## a-InGaO (In:Ga = 1:5), In atom (neighbours O at 2.10, 2.14, 2.16, 2.16, 2.17 and 2.34 Å; nearest metal Ga at 2.95 Å; 4.62 Å from the defect) at an O vacancy (charge +1; the missing O was bonded to 3 Ga; nearest metals Ga at 1.5 Å, Ga at 2.4 Å, Ga at 2.7 Å, Ga at 2.8 Å and Ga at 3.1 Å)
r²SCAN results
remark: not checked against measurements; a learned potential made the glass; it may ionize in a larger cell; this method's Ga and In couplings were 30 to 70% too small in two measured radicals; the isotropic part lacks core polarization; this form is never the stable one in HSE06
isotropic part of the ¹¹⁵In hyperfine tensor: 340 MHz
smallest-magnitude principal value of the ¹¹⁵In hyperfine tensor: 335 MHz
principal hyperfine parameter A$_{ii}$ of ¹¹⁵In (second largest in magnitude): 336 MHz
¹¹⁵In HFCC (largest-magnitude principal component): 349 MHz

## a-In–Ga–Zn–O with cation ratio In:Ga:Zn = 1:1:2, In atom (neighbours O at 2.08, 2.12, 2.12, 2.15 and 2.53 Å; nearest metal Ga at 3.07 Å; 4.18 Å from the defect) at an O vacancy (charge +1; the missing O was bonded to 1 In, 1 Ga and 2 Zn; nearest metals Zn at 1.9 Å, Zn at 1.9 Å, In at 2.2 Å, Ga at 2.9 Å and Ga at 3.6 Å)
r²SCAN results
remark: not checked against measurements; a learned potential made the glass; it may ionize in a larger cell; this method's Ga and In couplings were 30 to 70% too small in two measured radicals; the isotropic part lacks core polarization; this form is never the stable one in HSE06
isotropic part of the ¹¹⁵In hyperfine tensor: 104 MHz
smallest-magnitude principal value of the ¹¹⁵In hyperfine tensor: 103 MHz
principal hyperfine parameter A$_{ii}$ of ¹¹⁵In (second largest in magnitude): 103 MHz
¹¹⁵In HFCC (largest-magnitude principal component): 106 MHz

## amorphous In-Ga-Zn oxide (In:Ga:Zn = 2:1:1), In atom (neighbours O at 2.12, 2.13, 2.17, 2.17 and 2.32 Å; nearest metal Zn at 2.97 Å; 2.09 Å from the defect) with the most spin in its sphere at an O vacancy (charge +1; the missing O was bonded to 3 In and 1 Zn; nearest metals In at 2.1 Å, Zn at 2.2 Å, In at 2.3 Å, In at 2.5 Å and Ga at 3.3 Å)
r²SCAN results
remark: not checked against measurements; a learned potential made the glass; it may ionize in a larger cell; this method's Ga and In couplings were 30 to 70% too small in two measured radicals; the isotropic part lacks core polarization; this form is never the stable one in HSE06
isotropic part of the ¹¹⁵In hyperfine tensor: 1520 MHz
smallest-magnitude principal value of the ¹¹⁵In hyperfine tensor: 1481 MHz
principal hyperfine parameter A$_{ii}$ of ¹¹⁵In (second largest in magnitude): 1481 MHz
¹¹⁵In HFCC (largest-magnitude principal component): 1599 MHz

## melt-quenched amorphous InGaZnO$_4$ (quench rate 3 K/ps), In atom (neighbours O at 2.05, 2.14, 2.29 and 2.41 Å; nearest metal Ga at 3.03 Å; 2.38 Å from the defect) with the most spin in its sphere at an O vacancy holding one H (charge 0; as H on metal; the missing O was bonded to 2 In, 1 Ga and 1 Zn; nearest metals In at 1.6 Å, Ga at 2.3 Å, Zn at 2.3 Å, In at 2.4 Å and Ga at 3.4 Å)
LAK on r²SCAN geometries results
remark: not checked against measurements; a learned potential made the glass; it may ionize in a larger cell; the isotropic part lacks core polarization; this form is never the stable one in HSE06
isotropic part of the ¹¹⁵In hyperfine tensor: 7766 MHz
smallest-magnitude principal value of the ¹¹⁵In hyperfine tensor: 7651 MHz
principal hyperfine parameter A$_{ii}$ of ¹¹⁵In (second largest in magnitude): 7654 MHz
¹¹⁵In HFCC (largest-magnitude principal component): 7993 MHz

## a-InZnO (In:Zn = 1:1), In atom (neighbours O at 2.11, 2.13, 2.18, 2.22, 2.25 and 2.33 Å; nearest metal Zn at 2.98 Å; 5.38 Å from the defect) at an O vacancy (charge +1; the missing O was bonded to 1 In and 2 Zn; nearest metals Zn at 1.7 Å, Zn at 1.9 Å, In at 2.4 Å, In at 3.4 Å and Zn at 3.6 Å)
HSE06 on r²SCAN geometries results
remark: not checked against measurements; a learned potential made the glass; it may ionize in a larger cell; this method's Ga and In couplings were 30 to 70% too small in two measured radicals; the isotropic part lacks core polarization; this form is never the stable one in HSE06
isotropic part of the ¹¹⁵In hyperfine tensor: 76.8 MHz
smallest-magnitude principal value of the ¹¹⁵In hyperfine tensor: 74.5 MHz
principal hyperfine parameter A$_{ii}$ of ¹¹⁵In (second largest in magnitude): 74.8 MHz
¹¹⁵In HFCC (largest-magnitude principal component): 81.2 MHz

## a-In–Ga–Zn–O with cation ratio In:Ga:Zn = 1:2:1, In atom (neighbours O at 2.09, 2.12, 2.16, 2.18, 2.19 and 2.21 Å; nearest metal Ga at 2.92 Å; 3.28 Å from the defect) at interstitial H (charge 0; as H on metal; nearest metals Zn at 1.8 Å, Ga at 2.2 Å, In at 3.2 Å, In at 3.3 Å and Ga at 3.3 Å)
LAK on r²SCAN geometries results
remark: a learned potential made the glass; the structure isn't a minimum in HSE06; the isotropic part lacks core polarization; this form is never the stable one in HSE06
isotropic part of the ¹¹⁵In hyperfine tensor: -40.8 MHz
smallest-magnitude principal value of the ¹¹⁵In hyperfine tensor: -39.2 MHz
principal hyperfine parameter A$_{ii}$ of ¹¹⁵In (second largest in magnitude): -40.6 MHz
¹¹⁵In HFCC (largest-magnitude principal component): -42.7 MHz

## a-In–Ga–Zn–O with cation ratio In:Ga:Zn = 2:3:1, In atom (neighbours O at 2.07, 2.10, 2.11, 2.12 and 2.20 Å; nearest metal Ga at 3.11 Å; 5.01 Å from the defect) at an O vacancy (charge +1; the missing O was bonded to 3 In; nearest metals In at 1.7 Å, In at 2.2 Å, In at 2.3 Å, Ga at 3.1 Å and Zn at 3.4 Å)
LAK on r²SCAN geometries results
remark: not checked against measurements; a learned potential made the glass; the isotropic part lacks core polarization; this form is never the stable one in HSE06
isotropic part of the ¹¹⁵In hyperfine tensor: 121 MHz
smallest-magnitude principal value of the ¹¹⁵In hyperfine tensor: 116 MHz
principal hyperfine parameter A$_{ii}$ of ¹¹⁵In (second largest in magnitude): 117 MHz
¹¹⁵In HFCC (largest-magnitude principal component): 129 MHz

## a-In–Ga–Zn–O with cation ratio In:Ga:Zn = 3:1:2, In atom (neighbours O at 2.05, 2.08, 2.20 and 2.29 Å; nearest metal In at 3.23 Å; 1.92 Å from the defect) with the most spin in its sphere at an O vacancy (charge +1; the missing O was bonded to 2 In and 1 Ga; nearest metals In at 1.9 Å, In at 2.1 Å, Ga at 2.3 Å, In at 3.3 Å and In at 3.7 Å)
r²SCAN results
remark: not checked against measurements; a learned potential made the glass; it may ionize in a larger cell; this method's Ga and In couplings were 30 to 70% too small in two measured radicals; the isotropic part lacks core polarization; this form is never the stable one in HSE06
isotropic part of the ¹¹⁵In hyperfine tensor: 1593 MHz
smallest-magnitude principal value of the ¹¹⁵In hyperfine tensor: 1528 MHz
principal hyperfine parameter A$_{ii}$ of ¹¹⁵In (second largest in magnitude): 1535 MHz
¹¹⁵In HFCC (largest-magnitude principal component): 1715 MHz

## amorphous In-Zn oxide (In:Zn = 1:3), In atom (neighbours O at 2.05, 2.07, 2.12, 2.28 and 2.29 Å; nearest metal Zn at 3.07 Å; 4.7 Å from the defect) at an O vacancy (charge +1; the missing O was bonded to 4 Zn; nearest metals Zn at 1.7 Å, Zn at 2.0 Å, Zn at 2.4 Å, Zn at 2.5 Å and Zn at 3.4 Å)
LAK on r²SCAN geometries results
remark: not checked against measurements; a learned potential made the glass; the isotropic part lacks core polarization; this form is never the stable one in HSE06
isotropic part of the ¹¹⁵In hyperfine tensor: 122 MHz
smallest-magnitude principal value of the ¹¹⁵In hyperfine tensor: 117 MHz
principal hyperfine parameter A$_{ii}$ of ¹¹⁵In (second largest in magnitude): 118 MHz
¹¹⁵In HFCC (largest-magnitude principal component): 130 MHz

## a-In–Ga–Zn–O with cation ratio In:Ga:Zn = 1:3:2, In atom (neighbours O at 2.03, 2.03, 2.04 and 2.09 Å; nearest metal Zn at 2.91 Å; 4.6 Å from the defect) at an O vacancy (charge +1; the missing O was bonded to 2 Ga and 1 Zn; nearest metals Ga at 1.9 Å, Ga at 1.9 Å, Zn at 2.8 Å, Ga at 3.2 Å and Ga at 3.3 Å)
r²SCAN results
remark: not checked against measurements; a learned potential made the glass; this method's Ga and In couplings were 30 to 70% too small in two measured radicals; the isotropic part lacks core polarization; this form is never the stable one in HSE06
isotropic part of the ¹¹⁵In hyperfine tensor: 40.0 MHz
smallest-magnitude principal value of the ¹¹⁵In hyperfine tensor: 35.5 MHz
principal hyperfine parameter A$_{ii}$ of ¹¹⁵In (second largest in magnitude): 35.7 MHz
¹¹⁵In HFCC (largest-magnitude principal component): 48.8 MHz

## amorphous In-Ga-Zn oxide (In:Ga:Zn = 3:1:1), In atom (neighbours O at 2.08, 2.10, 2.11, 2.16, 2.29 and 2.58 Å; nearest metal Zn at 2.92 Å; 4.84 Å from the defect) at an O vacancy (charge +1; the missing O was bonded to 3 In; nearest metals In at 1.9 Å, In at 2.1 Å, In at 2.7 Å, Zn at 3.2 Å and In at 3.6 Å)
HSE06 on r²SCAN geometries results
remark: not checked against measurements; a learned potential made the glass; this method's Ga and In couplings were 30 to 70% too small in two measured radicals; the isotropic part lacks core polarization; this form is never the stable one in HSE06
isotropic part of the ¹¹⁵In hyperfine tensor: 30.9 MHz
smallest-magnitude principal value of the ¹¹⁵In hyperfine tensor: 29.0 MHz
principal hyperfine parameter A$_{ii}$ of ¹¹⁵In (second largest in magnitude): 29.2 MHz
¹¹⁵In HFCC (largest-magnitude principal component): 34.4 MHz

## a-In–Ga–Zn–O with cation ratio In:Ga:Zn = 2:1:3, In atom (neighbours O at 2.06, 2.16, 2.16, 2.20 and 2.21 Å; nearest metal Zn at 2.99 Å; 4.58 Å from the defect) at an O vacancy (charge +1; the missing O was bonded to 2 In and 2 Zn; nearest metals Zn at 2.0 Å, In at 2.0 Å, In at 2.4 Å, Zn at 2.8 Å and In at 3.4 Å)
LAK on r²SCAN geometries results
remark: not checked against measurements; a learned potential made the glass; it may ionize in a larger cell; the isotropic part lacks core polarization; this form is never the stable one in HSE06
isotropic part of the ¹¹⁵In hyperfine tensor: 59.0 MHz
smallest-magnitude principal value of the ¹¹⁵In hyperfine tensor: 58.1 MHz
principal hyperfine parameter A$_{ii}$ of ¹¹⁵In (second largest in magnitude): 58.6 MHz
¹¹⁵In HFCC (largest-magnitude principal component): 60.4 MHz

## a-In–Ga–Zn–O with cation ratio In:Ga:Zn = 4:2:3, In atom (neighbours O at 2.10, 2.20, 2.21, 2.27, 2.31 and 2.54 Å; nearest metal Ga at 3.05 Å; 4.62 Å from the defect) at an O vacancy (charge +1; the missing O was bonded to 2 In and 2 Zn; nearest metals In at 2.0 Å, Zn at 2.2 Å, Zn at 2.6 Å, In at 3.2 Å and In at 3.5 Å)
HSE06 on r²SCAN geometries results
remark: not checked against measurements; a learned potential made the glass; it may ionize in a larger cell; this method's Ga and In couplings were 30 to 70% too small in two measured radicals; the isotropic part lacks core polarization; this form is never the stable one in HSE06
isotropic part of the ¹¹⁵In hyperfine tensor: 319 MHz
smallest-magnitude principal value of the ¹¹⁵In hyperfine tensor: 317 MHz
principal hyperfine parameter A$_{ii}$ of ¹¹⁵In (second largest in magnitude): 318 MHz
¹¹⁵In HFCC (largest-magnitude principal component): 321 MHz

## a-InZnO (In:Zn = 1:2), In atom (neighbours O at 2.11, 2.15, 2.17, 2.19 and 2.20 Å; H at 2.39 Å; nearest metal In at 3.28 Å; 2.39 Å from the defect) at interstitial H (charge 0; as H on metal; nearest metals Zn at 1.7 Å, In at 2.4 Å, Zn at 2.8 Å, In at 2.9 Å and Zn at 3.1 Å)
LAK on r²SCAN geometries results
remark: a learned potential made the glass; the structure isn't a minimum in HSE06; the isotropic part lacks core polarization; this form is never the stable one in HSE06
isotropic part of the ¹¹⁵In hyperfine tensor: -93.0 MHz
smallest-magnitude principal value of the ¹¹⁵In hyperfine tensor: -83.0 MHz
principal hyperfine parameter A$_{ii}$ of ¹¹⁵In (second largest in magnitude): -98.0 MHz
¹¹⁵In HFCC (largest-magnitude principal component): -98.0 MHz

## a-In–Ga–Zn–O with cation ratio In:Ga:Zn = 5:1:3, In atom (neighbours O at 2.12, 2.12, 2.13, 2.18, 2.39 and 2.50 Å; nearest metal Zn at 3.01 Å; 5.82 Å from the defect) at an O vacancy holding one H (charge 0; as H on metal; the missing O was bonded to 2 In, 1 Ga and 1 Zn; nearest metals Ga at 2.0 Å, In at 2.1 Å, In at 2.2 Å, Zn at 2.4 Å and In at 3.4 Å)
r²SCAN results
remark: not checked against measurements; a learned potential made the glass; this method's Ga and In couplings were 30 to 70% too small in two measured radicals; the isotropic part lacks core polarization; this form is never the stable one in HSE06
isotropic part of the ¹¹⁵In hyperfine tensor: 36.2 MHz
smallest-magnitude principal value of the ¹¹⁵In hyperfine tensor: 34.9 MHz
principal hyperfine parameter A$_{ii}$ of ¹¹⁵In (second largest in magnitude): 35.0 MHz
¹¹⁵In HFCC (largest-magnitude principal component): 38.8 MHz

## a-InZnO (In:Zn = 2:1), In atom (neighbours O at 2.08, 2.08, 2.10 and 2.24 Å; nearest metal Zn at 3.18 Å; 1.9 Å from the defect) with the most spin in its sphere at an O vacancy (charge +1; the missing O was bonded to 3 In; nearest metals In at 1.9 Å, In at 2.1 Å, In at 2.2 Å, Zn at 3.5 Å and Zn at 3.6 Å)
r²SCAN results
remark: not checked against measurements; a learned potential made the glass; the structure isn't a minimum in HSE06; it may ionize in a larger cell; this method's Ga and In couplings were 30 to 70% too small in two measured radicals; the isotropic part lacks core polarization; this form is never the stable one in HSE06
isotropic part of the ¹¹⁵In hyperfine tensor: 1983 MHz
smallest-magnitude principal value of the ¹¹⁵In hyperfine tensor: 1923 MHz
principal hyperfine parameter A$_{ii}$ of ¹¹⁵In (second largest in magnitude): 1928 MHz
¹¹⁵In HFCC (largest-magnitude principal component): 2100 MHz